Relaxed structures from a DFT study of Mn substituting for Si at the coincidence interface of Si-terminated CoSi2(111) with Si-terminated 3C-SiC(111)

They can include metastable forms and reference structures, such as a clean host or a free molecule. Learned potentials proposed many of the starting structures, and made any amorphous part.

A periodic cell (C52Co36MnSi123, net moment 3.9 μB), relaxed in r2SCAN with the first 53 atoms held:
212
Lattice="11.2757 0 0 -5.6379 9.765 0 0 0 22.6216" pbc="T T T"
Co 0.56 2.131 0.224
Co 3.724 2.077 0.18
Co 7.621 2.184 0.18
Co 5.58 5.506 0.18
Co -4.067 8.218 0.224
Co 3.518 9.182 0.224
Co -1.726 5.23 0.847
Co 1.977 5.653 0.847
Co -0.24 8.648 0.847
Si 2.005 0.775 1.145
Si 9.608 1.346 1.145
Si 5.312 7.645 1.145
Si 5.624 1.184 1.162
Si 0.259 4.25 1.183
Si 3.857 4.306 1.162
Si 7.444 4.276 1.162
Si -2.081 7.419 1.183
Si 1.834 7.861 1.183
Si 0.004 0 19.827
Si 6.062 1.487 19.945
Si 0.769 2.977 19.949
Si 3.901 3.776 19.945
Si 6.963 4.503 19.945
Si -3.438 7.615 19.949
Si 2.681 8.939 19.949
Si 2.999 0.852 20.002
Si 9.044 2.169 20.002
Si -1.332 5.279 19.962
Si 1.738 5.97 19.962
Si 4.882 6.745 20.002
Si -0.395 8.283 19.962
C -0.994 3.494 20.524
C 2.13 4.197 20.493
C -3.062 5.826 20.493
C 3.115 7.154 20.524
C -2.11 8.883 20.524
C 0.944 9.508 20.493
C 9.593 0.386 20.564
C 1.181 1.268 20.564
C 4.352 2.074 20.629
C 7.309 2.729 20.629
C 5.264 4.963 20.629
C 0.004 6.51 20.604
C 6.151 8.112 20.564
Si 5.642 3.255 22.177
Si 0.004 0 22.281
Si 2.08 3.745 22.298
Si -3.429 6.095 22.298
Si 1.361 9.69 22.298
Si -1.45 3.329 22.35
Si 3.486 6.842 22.35
Si -2.024 9.36 22.35
Si 0.004 6.51 22.529
Si 0.158 2.157 2.629
Si 3.748 2.159 2.611
Si 7.551 2.192 2.616
Si 5.621 5.466 2.612
Si -3.864 8.576 2.617
Si 3.711 8.841 2.628
Si 1.876 5.393 2.995
Si -1.921 5.487 2.988
Si 0.073 8.743 2.986
Co 1.935 0.986 3.422
Co 9.477 1.204 3.406
Co 3.78 4.315 3.441
Co 7.475 4.374 3.448
Co 5.521 7.626 3.424
Co -1.878 7.685 3.422
Co 5.669 1.157 3.454
Co -0.037 4.332 3.466
Co 1.93 7.604 3.474
Si 0.001 0.024 4.294
Si 3.795 0.065 4.319
Si 7.597 0.089 4.254
Si 1.899 3.189 4.259
Si 5.638 3.287 4.259
Si 9.362 3.282 4.315
Si 0.007 6.535 4.312
Si 3.771 6.49 4.32
Si 7.431 6.566 4.259
Si -1.899 7.626 5.658
Si 1.876 1.086 5.776
Si 5.633 1.117 5.777
Si 9.435 1.125 5.752
Si 0.013 4.362 5.783
Si 3.756 4.382 5.775
Si 7.521 4.37 5.776
Si 1.885 7.63 5.784
Si 5.606 7.652 5.78
Co 7.546 0.038 6.541
Co 5.638 3.29 6.533
Co -1.844 3.27 6.598
Co 1.874 3.288 6.552
Co -3.722 6.573 6.575
Co -0.049 6.567 6.593
Co 3.732 6.571 6.6
Co -1.888 9.716 6.618
Co -0.017 0.053 6.665
Si 7.527 2.211 7.248
Si 3.759 2.178 7.254
Si -1.885 5.358 7.31
Si 5.629 5.468 7.259
Si 0.089 8.761 7.311
Si 0.029 2.205 7.439
Si 1.871 5.469 7.37
Si -3.865 8.747 7.385
Si 3.754 8.748 7.427
Mn -1.889 7.607 8.178
Si 7.455 0.031 8.844
Si 5.627 3.297 8.81
Si 1.911 3.36 8.845
Si 3.724 0.069 8.926
Si -1.797 3.319 8.888
Si 0.085 6.497 8.886
Si 7.438 6.462 8.913
Si 3.707 6.634 8.876
Si 0.027 0.044 9.013
Co 3.748 2.2 9.475
Co 7.547 2.211 9.46
Co 5.557 5.481 9.483
Co -1.839 5.507 9.698
Co -0.135 8.622 9.743
Co 1.889 5.554 9.819
Co 0.165 2.254 9.883
Co -3.742 8.522 9.852
Co 3.678 8.862 9.873
Si 5.668 1.139 10.165
Si 3.766 4.325 10.189
Si 7.454 4.367 10.16
Si 1.809 7.72 10.242
Si 2.006 1.026 10.306
Si 9.418 1.317 10.295
Si 0.022 4.432 10.254
Si 5.517 7.577 10.296
Si -0.352 8.295 12.209
Si 0.766 2.931 12.334
Si -1.315 5.268 12.308
Si 1.751 5.927 12.269
Si -3.477 7.627 12.252
Si 2.699 8.94 12.363
Si 3.013 0.792 12.451
Si 6.071 1.474 12.465
Si 9.088 2.194 12.479
Si 3.906 3.757 12.465
Si 6.971 4.489 12.455
Si 4.846 6.749 12.467
Si 5.646 9.737 12.652
C 0.021 6.509 12.921
C -2.118 8.795 12.94
C -0.92 3.496 13.03
C 2.129 4.187 12.995
C -3.039 5.819 12.958
C 3.076 7.187 13.008
C 0.942 9.489 13.002
C 9.559 0.455 13.115
C 1.274 1.241 13.111
C 4.335 2.01 13.067
C 7.368 2.725 13.071
C 5.24 4.992 13.067
C 6.109 8.014 13.12
Si 0.013 6.508 14.84
Si -0.883 3.507 14.916
Si 2.149 4.238 14.904
Si -3.017 5.78 14.886
Si 3.049 7.223 14.906
Si -2.136 8.763 14.866
Si 0.894 9.489 14.903
Si 9.542 0.472 14.996
Si 1.296 1.255 14.99
Si 4.337 2.001 14.954
Si 7.376 2.737 14.958
Si 5.225 4.998 14.955
Si 6.101 8.003 14.99
C 4.786 0.241 15.532
C 8.672 4.01 15.542
C 0.425 4.76 15.515
C 3.476 5.486 15.544
C -1.71 7.016 15.501
C 1.315 7.737 15.515
C -3.865 9.267 15.545
C 7.806 0.978 15.569
C -0.45 1.756 15.559
C 2.599 2.509 15.566
C 5.645 3.245 15.567
C 6.536 6.249 15.562
C 4.347 8.475 15.558
Si 4.764 0.246 17.442
Si -0.456 1.755 17.436
Si 5.643 3.249 17.449
Si 8.681 3.994 17.448
Si 0.424 4.763 17.42
Si 3.484 5.509 17.449
Si -1.713 7.019 17.413
Si 1.31 7.74 17.42
Si 4.351 8.478 17.435
Si -3.871 9.279 17.428
Si 7.8 0.964 17.457
Si 2.586 2.526 17.456
Si 6.549 6.259 17.454
C 0.829 3.01 18.049
C -3.432 7.541 18.046
C 2.623 8.967 18.05
C -5.629 9.759 17.975
C 3.027 0.792 18.08
C 6.059 1.493 18.06
C 9.081 2.216 18.082
C 3.914 3.767 18.062
C 6.956 4.489 18.062
C -1.301 5.267 18.055
C 1.735 5.996 18.058
C 4.825 6.745 18.081
C -0.415 8.258 18.055

A periodic cell (C52Co36MnSi123, net moment 4.3 μB), relaxed in r2SCAN with the first 53 atoms held:
212
Lattice="11.2757 0 0 -5.6379 9.765 0 0 0 22.6216" pbc="T T T"
Co 0.56 2.131 0.224
Co 3.724 2.077 0.18
Co 7.621 2.184 0.18
Co 5.58 5.506 0.18
Co -4.067 8.218 0.224
Co 3.518 9.182 0.224
Co -1.726 5.23 0.847
Co 1.977 5.653 0.847
Co -0.24 8.648 0.847
Si 2.005 0.775 1.145
Si 9.608 1.346 1.145
Si 5.312 7.645 1.145
Si 5.624 1.184 1.162
Si 0.259 4.25 1.183
Si 3.857 4.306 1.162
Si 7.444 4.276 1.162
Si -2.081 7.419 1.183
Si 1.834 7.861 1.183
Si 0.004 0 19.827
Si 6.062 1.487 19.945
Si 0.769 2.977 19.949
Si 3.901 3.776 19.945
Si 6.963 4.503 19.945
Si -3.438 7.615 19.949
Si 2.681 8.939 19.949
Si 2.999 0.852 20.002
Si 9.044 2.169 20.002
Si -1.332 5.279 19.962
Si 1.738 5.97 19.962
Si 4.882 6.745 20.002
Si -0.395 8.283 19.962
C -0.994 3.494 20.524
C 2.13 4.197 20.493
C -3.062 5.826 20.493
C 3.115 7.154 20.524
C -2.11 8.883 20.524
C 0.944 9.508 20.493
C 9.593 0.386 20.564
C 1.181 1.268 20.564
C 4.352 2.074 20.629
C 7.309 2.729 20.629
C 5.264 4.963 20.629
C 0.004 6.51 20.604
C 6.151 8.112 20.564
Si 5.642 3.255 22.177
Si 0.004 0 22.281
Si 2.08 3.745 22.298
Si -3.429 6.095 22.298
Si 1.361 9.69 22.298
Si -1.45 3.329 22.35
Si 3.486 6.842 22.35
Si -2.024 9.36 22.35
Si 0.004 6.51 22.529
Si 0.121 2.115 2.622
Si 3.715 2.121 2.607
Si 7.505 2.144 2.612
Si 5.574 5.428 2.608
Si -3.898 8.525 2.621
Si 3.669 8.798 2.631
Si 1.802 5.332 2.99
Si -2.01 5.401 2.99
Si -0.025 8.646 3.001
Co 1.892 0.936 3.391
Co 5.614 1.076 3.442
Co 9.428 1.155 3.418
Co 3.718 4.269 3.443
Co 7.375 4.295 3.441
Co 5.465 7.579 3.416
Co -0.099 4.255 3.472
Co 1.869 7.547 3.452
Co -1.959 7.588 3.494
Si 7.524 0.014 4.257
Si 1.842 3.134 4.258
Si 5.559 3.201 4.286
Si 9.265 3.237 4.309
Si 3.706 6.44 4.312
Si -0.066 6.457 4.319
Si 7.362 6.484 4.256
Si -1.906 9.738 4.319
Si 5.576 9.724 4.266
Si 1.794 0.991 5.655
Si 5.544 1.015 5.781
Si 9.327 1.036 5.765
Si -0.08 4.277 5.793
Si 3.661 4.3 5.775
Si 7.398 4.266 5.756
Si -1.966 7.531 5.803
Si 1.796 7.552 5.775
Si 5.522 7.56 5.761
Co 7.43 6.412 6.545
Co 1.802 3.134 6.583
Co 5.525 3.185 6.57
Co 9.279 3.228 6.571
Co -0.081 6.446 6.581
Co 3.65 6.481 6.594
Co -2.022 9.702 6.637
Co 1.788 9.705 6.558
Co 5.572 9.724 6.636
Si 5.533 5.358 7.246
Si 3.73 2.123 7.31
Si 7.422 2.124 7.273
Si -0.193 2.177 7.284
Si -3.872 8.476 7.3
Si -1.96 5.362 7.388
Si 1.791 5.364 7.367
Si -0.104 8.604 7.384
Si 3.649 8.656 7.415
Mn 1.733 0.968 8.17
Si 1.683 9.707 8.849
Si 5.409 3.123 8.873
Si 9.329 3.2 8.858
Si 1.825 3.323 8.895
Si -0.086 6.423 8.851
Si 7.429 6.386 8.853
Si 3.608 6.539 8.866
Si -1.955 9.536 8.944
Si 5.383 9.639 9.032
Co 5.481 5.34 9.448
Co 7.344 2.123 9.487
Co 0.02 2.077 9.581
Co -3.944 8.57 9.644
Co 3.411 1.854 9.753
Co -1.873 5.299 9.796
Co 1.812 5.447 9.753
Co -0.167 8.539 9.826
Co 3.493 8.772 9.919
Si 5.486 1.037 10.24
Si 3.674 4.174 10.243
Si 7.365 4.295 10.174
Si 5.391 7.439 10.241
Si 1.724 7.555 10.235
Si 9.263 1.248 10.285
Si 0.018 4.202 10.278
Si -2.083 7.441 10.257
Si 3.141 0.919 12.24
Si -1.336 5.292 12.289
Si 1.773 5.976 12.308
Si -0.33 8.32 12.251
Si 2.751 8.972 12.317
Si 0.814 3.077 12.379
Si -3.367 7.619 12.392
Si 6.123 1.516 12.475
Si 9.141 2.215 12.479
Si 3.951 3.811 12.505
Si 6.995 4.523 12.479
Si 4.872 6.788 12.463
Si 0.066 0.032 12.612
C 1.352 1.315 12.936
C 0.026 6.526 12.929
C -0.899 3.534 13.047
C 2.176 4.261 13.044
C -3.015 5.828 13.036
C 3.106 7.228 13.015
C -2.071 8.891 12.955
C 0.99 9.517 12.994
C 9.615 0.478 13.106
C 4.402 2.072 13.093
C 7.422 2.756 13.076
C 5.274 5.045 13.089
C 6.164 8.066 13.071
Si 0.027 6.53 14.849
Si 1.345 1.294 14.909
Si -0.86 3.535 14.926
Si 2.181 4.283 14.932
Si -2.993 5.797 14.93
Si 3.074 7.252 14.909
Si -2.1 8.827 14.866
Si 0.929 9.512 14.898
Si 9.58 0.494 14.98
Si 4.377 2.035 14.957
Si 7.41 2.762 14.965
Si 5.253 5.035 14.971
Si 6.136 8.039 14.971
C 4.825 0.277 15.541
C -0.405 1.777 15.528
C 2.627 2.537 15.55
C 0.444 4.786 15.528
C -1.69 7.057 15.504
C 1.336 7.758 15.514
C 4.38 8.498 15.548
C -3.838 9.312 15.517
C 7.842 0.999 15.563
C 5.678 3.278 15.576
C 8.698 4.03 15.566
C 3.504 5.52 15.563
C 6.559 6.288 15.572
Si 4.786 0.265 17.445
Si -0.429 1.768 17.419
Si 2.599 2.538 17.448
Si 0.436 4.779 17.427
Si -1.699 7.042 17.415
Si 1.325 7.754 17.42
Si 4.371 8.493 17.43
Si -3.856 9.305 17.414
Si 7.821 0.977 17.453
Si 5.662 3.268 17.453
Si 8.697 4.006 17.46
Si 3.5 5.528 17.459
Si 6.563 6.282 17.46
C 0.025 0.009 17.97
C 0.843 3.022 18.046
C -3.42 7.564 18.043
C 2.639 8.979 18.046
C 3.043 0.807 18.077
C 6.078 1.508 18.061
C 9.102 2.225 18.077
C 3.926 3.779 18.061
C 6.97 4.507 18.067
C -1.29 5.284 18.059
C 1.746 6.009 18.061
C 4.838 6.761 18.087
C -0.401 8.274 18.057

A periodic cell (C52Co36MnSi123, net moment 3.2 μB), relaxed in r2SCAN with the first 53 atoms held:
212
Lattice="11.2757 0 0 -5.6379 9.765 0 0 0 22.6216" pbc="T T T"
Co 0.56 2.131 0.224
Co 3.724 2.077 0.18
Co 7.621 2.184 0.18
Co 5.58 5.506 0.18
Co -4.067 8.218 0.224
Co 3.518 9.182 0.224
Co -1.726 5.23 0.847
Co 1.977 5.653 0.847
Co -0.24 8.648 0.847
Si 2.005 0.775 1.145
Si 9.608 1.346 1.145
Si 5.312 7.645 1.145
Si 5.624 1.184 1.162
Si 0.259 4.25 1.183
Si 3.857 4.306 1.162
Si 7.444 4.276 1.162
Si -2.081 7.419 1.183
Si 1.834 7.861 1.183
Si 0.004 0 19.827
Si 6.062 1.487 19.945
Si 0.769 2.977 19.949
Si 3.901 3.776 19.945
Si 6.963 4.503 19.945
Si -3.438 7.615 19.949
Si 2.681 8.939 19.949
Si 2.999 0.852 20.002
Si 9.044 2.169 20.002
Si -1.332 5.279 19.962
Si 1.738 5.97 19.962
Si 4.882 6.745 20.002
Si -0.395 8.283 19.962
C -0.994 3.494 20.524
C 2.13 4.197 20.493
C -3.062 5.826 20.493
C 3.115 7.154 20.524
C -2.11 8.883 20.524
C 0.944 9.508 20.493
C 9.593 0.386 20.564
C 1.181 1.268 20.564
C 4.352 2.074 20.629
C 7.309 2.729 20.629
C 5.264 4.963 20.629
C 0.004 6.51 20.604
C 6.151 8.112 20.564
Si 5.642 3.255 22.177
Si 0.004 0 22.281
Si 2.08 3.745 22.298
Si -3.429 6.095 22.298
Si 1.361 9.69 22.298
Si -1.45 3.329 22.35
Si 3.486 6.842 22.35
Si -2.024 9.36 22.35
Si 0.004 6.51 22.529
Si 0.162 2.137 2.622
Si 3.748 2.14 2.613
Si 7.554 2.172 2.612
Si 5.623 5.452 2.613
Si -3.862 8.559 2.622
Si 3.711 8.832 2.623
Si 1.871 5.365 2.995
Si -1.923 5.463 2.995
Si 0.058 8.701 2.995
Co 1.934 0.965 3.412
Co 5.671 1.125 3.436
Co 9.478 1.189 3.413
Co 3.782 4.295 3.436
Co 7.471 4.345 3.436
Co 5.513 7.611 3.412
Co -0.037 4.298 3.459
Co -1.892 7.649 3.458
Co 1.936 7.581 3.457
Si 5.641 3.255 4.247
Si 0.004 0 4.303
Si 3.793 0.03 4.323
Si 7.593 0.06 4.26
Si 1.899 3.162 4.26
Si 9.358 3.267 4.323
Si 0.003 6.509 4.316
Si 3.772 6.47 4.322
Si 7.432 6.542 4.26
Si 1.874 1.051 5.766
Si 5.636 1.072 5.768
Si 9.435 1.095 5.767
Si 0.013 4.33 5.782
Si 7.537 4.341 5.768
Si 3.755 4.354 5.768
Si -1.888 7.592 5.781
Si 1.887 7.608 5.781
Si 5.617 7.62 5.767
Co 5.643 3.255 6.514
Co 0.005 0 6.649
Co -1.838 3.263 6.596
Co 1.879 3.255 6.551
Co -3.751 6.516 6.55
Co 0.005 6.51 6.57
Co 3.739 6.538 6.596
Co -1.887 9.73 6.596
Co 1.887 9.761 6.551
Si 3.771 2.158 7.237
Si 7.53 2.182 7.238
Si 5.629 5.426 7.237
Si 0.037 2.15 7.448
Si -1.868 5.424 7.364
Si 1.883 5.431 7.364
Si -3.787 8.664 7.448
Si 0.002 8.676 7.364
Si 3.766 8.717 7.447
Si 7.448 0.009 8.833
Si 1.928 3.317 8.833
Si 5.643 3.256 8.79
Si 7.553 6.442 8.833
Si 0.005 6.511 8.82
Si -1.787 3.259 8.86
Si 3.717 6.585 8.86
Si -1.915 9.689 8.86
Mn 0.005 0 9.089
Co 3.766 2.134 9.449
Co 5.609 5.442 9.45
Co 7.553 2.192 9.451
Co -1.792 5.379 9.781
Co 1.884 5.52 9.781
Co -0.076 8.634 9.78
Co 0.191 2.248 9.901
Co -3.779 8.481 9.901
Co 3.603 8.803 9.902
Si 5.676 1.132 10.159
Si 3.786 4.288 10.159
Si 7.465 4.347 10.159
Si 0.086 4.379 10.217
Si -1.881 7.506 10.217
Si 1.81 7.647 10.217
Si 2.047 0.982 10.279
Si 9.409 1.279 10.28
Si 5.472 7.507 10.279
Si 0.77 2.954 12.336
Si -1.359 5.292 12.28
Si 1.741 5.94 12.28
Si -3.459 7.626 12.336
Si -0.37 8.3 12.28
Si 2.701 8.953 12.336
Si 3.012 0.8 12.458
Si 6.065 1.492 12.456
Si 9.083 2.206 12.458
Si 3.902 3.771 12.455
Si 6.957 4.505 12.455
Si 4.83 6.761 12.457
Si 0.003 0.001 12.589
C 0.004 6.511 12.93
C -0.928 3.517 13.011
C 2.128 4.204 12.996
C -3.056 5.825 12.996
C 3.063 7.201 13.011
C -2.123 8.814 13.011
C 0.94 9.504 12.996
C 9.557 0.468 13.098
C 1.269 1.258 13.097
C 4.331 2.022 13.066
C 7.365 2.738 13.066
C 5.229 5.007 13.066
C 6.098 8.041 13.097
Si 0.004 6.511 14.849
Si -0.889 3.52 14.905
Si 2.147 4.249 14.906
Si -3.027 5.785 14.906
Si 3.041 7.233 14.905
Si -2.139 8.78 14.905
Si 0.891 9.498 14.906
Si 9.541 0.481 14.979
Si 1.29 1.266 14.979
Si 4.334 2.012 14.954
Si 7.373 2.745 14.954
Si 5.218 5.01 14.954
Si 6.095 8.02 14.979
C 4.787 0.255 15.545
C -0.455 1.767 15.55
C 8.667 4.016 15.545
C 0.42 4.765 15.515
C 3.47 5.496 15.545
C -1.716 7.023 15.515
C 1.307 7.744 15.515
C 4.342 8.485 15.55
C -3.875 9.28 15.549
C 7.805 0.986 15.562
C 2.594 2.517 15.562
C 5.642 3.256 15.565
C 6.526 6.264 15.562
Si 4.765 0.255 17.449
Si -0.459 1.761 17.431
Si 5.642 3.256 17.448
Si 8.679 3.997 17.449
Si 0.421 4.765 17.421
Si 3.481 5.515 17.449
Si -1.716 7.022 17.421
Si 1.307 7.744 17.421
Si 4.348 8.484 17.431
Si -3.878 9.286 17.43
Si 7.799 0.969 17.454
Si 2.583 2.53 17.454
Si 6.543 6.268 17.454
C 0.004 0 17.974
C 0.827 3.013 18.048
C -3.436 7.546 18.048
C 2.621 8.972 18.048
C 3.025 0.797 18.081
C 6.06 1.5 18.061
C 9.079 2.219 18.081
C 3.912 3.771 18.061
C 6.953 4.495 18.061
C -1.303 5.269 18.058
C 1.732 5.999 18.058
C 4.821 6.751 18.081
C -0.417 8.263 18.058

A periodic cell (C52Co36MnSi123, net moment 3.1 μB), relaxed in r2SCAN with the first 53 atoms held:
212
Lattice="11.2757 0 0 -5.6379 9.765 0 0 0 22.6216" pbc="T T T"
Co 0.56 2.131 0.224
Co 3.724 2.077 0.18
Co 7.621 2.184 0.18
Co 5.58 5.506 0.18
Co -4.067 8.218 0.224
Co 3.518 9.182 0.224
Co -1.726 5.23 0.847
Co 1.977 5.653 0.847
Co -0.24 8.648 0.847
Si 2.005 0.775 1.145
Si 9.608 1.346 1.145
Si 5.312 7.645 1.145
Si 5.624 1.184 1.162
Si 0.259 4.25 1.183
Si 3.857 4.306 1.162
Si 7.444 4.276 1.162
Si -2.081 7.419 1.183
Si 1.834 7.861 1.183
Si 0.004 0 19.827
Si 6.062 1.487 19.945
Si 0.769 2.977 19.949
Si 3.901 3.776 19.945
Si 6.963 4.503 19.945
Si -3.438 7.615 19.949
Si 2.681 8.939 19.949
Si 2.999 0.852 20.002
Si 9.044 2.169 20.002
Si -1.332 5.279 19.962
Si 1.738 5.97 19.962
Si 4.882 6.745 20.002
Si -0.395 8.283 19.962
C -0.994 3.494 20.524
C 2.13 4.197 20.493
C -3.062 5.826 20.493
C 3.115 7.154 20.524
C -2.11 8.883 20.524
C 0.944 9.508 20.493
C 9.593 0.386 20.564
C 1.181 1.268 20.564
C 4.352 2.074 20.629
C 7.309 2.729 20.629
C 5.264 4.963 20.629
C 0.004 6.51 20.604
C 6.151 8.112 20.564
Si 5.642 3.255 22.177
Si 0.004 0 22.281
Si 2.08 3.745 22.298
Si -3.429 6.095 22.298
Si 1.361 9.69 22.298
Si -1.45 3.329 22.35
Si 3.486 6.842 22.35
Si -2.024 9.36 22.35
Si 0.004 6.51 22.529
Si 0.154 2.144 2.624
Si 3.746 2.147 2.613
Si 7.55 2.179 2.611
Si 5.621 5.456 2.612
Si -3.863 8.565 2.624
Si 3.708 8.836 2.623
Si 1.866 5.374 2.994
Si -1.93 5.47 2.993
Si 0.054 8.714 2.995
Co 1.928 0.973 3.41
Co 5.669 1.136 3.437
Co 9.473 1.194 3.409
Co 3.776 4.303 3.436
Co 7.465 4.351 3.438
Co 5.51 7.615 3.411
Co -0.043 4.306 3.452
Co 1.929 7.589 3.458
Co -1.891 7.657 3.456
Si -0.001 0.007 4.295
Si 3.789 0.04 4.315
Si 7.588 0.069 4.257
Si 1.894 3.172 4.258
Si 5.635 3.265 4.257
Si 9.353 3.274 4.318
Si -0.002 6.515 4.314
Si 3.768 6.477 4.32
Si 7.428 6.549 4.259
Si 1.862 1.067 5.763
Si 5.63 1.093 5.766
Si 9.429 1.104 5.76
Si 0.009 4.341 5.772
Si 7.523 4.348 5.768
Si 3.751 4.362 5.771
Si -1.887 7.599 5.778
Si 1.879 7.616 5.776
Si 5.615 7.634 5.769
Co 7.52 0.006 6.546
Co 1.875 3.267 6.548
Co 5.631 3.266 6.529
Co -3.756 6.526 6.55
Co -1.845 3.272 6.591
Co 0.004 6.512 6.568
Co 3.733 6.552 6.595
Co -1.898 9.742 6.575
Co -0.005 0.015 6.654
Si 7.526 2.191 7.233
Si 5.623 5.441 7.239
Si 3.757 2.154 7.277
Si 0.031 2.178 7.415
Si -1.873 5.434 7.363
Si 1.878 5.442 7.362
Si -3.786 8.671 7.444
Si -0.012 8.682 7.358
Si 3.745 8.724 7.412
Si 7.451 0.026 8.825
Si 1.916 3.336 8.83
Si 5.63 3.291 8.802
Si -0.001 6.518 8.824
Si 7.539 6.459 8.826
Si -1.795 3.267 8.857
Si 3.71 6.61 8.856
Mn -1.907 9.72 8.9
Si 11.251 0.016 8.967
Co 7.54 2.204 9.443
Co 3.743 2.182 9.508
Co 5.603 5.482 9.461
Co -1.801 5.393 9.778
Co 1.877 5.54 9.788
Co -0.068 8.631 9.789
Co 0.168 2.207 9.861
Co -3.879 8.528 9.892
Co 3.641 8.848 9.888
Si 5.672 1.152 10.154
Si 3.776 4.33 10.17
Si 0.079 4.368 10.209
Si 7.459 4.362 10.159
Si -1.935 7.531 10.198
Si 1.83 7.67 10.213
Si 1.998 0.991 10.277
Si 9.405 1.296 10.286
Si 5.436 7.542 10.305
Si 0.766 2.947 12.334
Si -1.357 5.29 12.272
Si 1.742 5.934 12.27
Si -3.461 7.618 12.339
Si -0.358 8.291 12.271
Si 2.713 8.952 12.337
Si 6.073 1.49 12.45
Si 3.015 0.8 12.463
Si 9.088 2.201 12.467
Si 3.902 3.768 12.454
Si 6.96 4.5 12.456
Si 4.831 6.754 12.473
Si -5.625 9.751 12.618
C 0.007 6.506 12.925
C -0.926 3.513 13.01
C 2.127 4.197 12.992
C -3.054 5.82 12.997
C 3.063 7.198 13.009
C -2.12 8.813 12.996
C 0.947 9.501 12.992
C 9.565 0.464 13.109
C 1.275 1.255 13.105
C 4.336 2.019 13.062
C 7.369 2.734 13.068
C 5.231 5 13.07
C 6.102 8.026 13.119
Si 0.006 6.508 14.846
Si -0.887 3.517 14.905
Si 2.148 4.245 14.903
Si -3.025 5.781 14.906
Si 3.041 7.23 14.905
Si -2.137 8.777 14.9
Si 0.895 9.495 14.903
Si 9.544 0.478 14.987
Si 1.294 1.264 14.987
Si 4.337 2.009 14.953
Si 7.375 2.743 14.955
Si 5.22 5.005 14.957
Si 6.097 8.011 14.992
C 4.789 0.252 15.541
C 8.67 4.013 15.545
C 0.422 4.763 15.514
C 3.471 5.493 15.544
C -1.714 7.021 15.511
C 1.308 7.742 15.514
C 7.807 0.983 15.564
C -0.452 1.765 15.552
C 2.598 2.515 15.564
C 5.644 3.252 15.566
C 6.529 6.257 15.569
C 4.343 8.481 15.555
C -3.871 9.277 15.551
Si 4.766 0.253 17.448
Si -0.457 1.76 17.433
Si 5.643 3.253 17.449
Si 8.68 3.995 17.45
Si 0.422 4.764 17.421
Si 3.482 5.513 17.449
Si -1.715 7.021 17.42
Si 1.307 7.743 17.421
Si 4.349 8.482 17.434
Si -3.875 9.284 17.433
Si 7.8 0.967 17.455
Si 2.585 2.53 17.455
Si 6.545 6.263 17.458
C 0.828 3.013 18.048
C -3.435 7.545 18.048
C 2.621 8.97 18.048
C -5.632 9.764 17.974
C 3.027 0.796 18.081
C 6.06 1.498 18.061
C 9.08 2.217 18.081
C 3.913 3.77 18.061
C 6.955 4.492 18.062
C -1.302 5.269 18.056
C 1.733 5.998 18.057
C 4.822 6.748 18.082
C -0.417 8.261 18.056
